ScAl3C3 [P6_3/mmc] by r2SCAN → heat of formation -0.49 eV per atom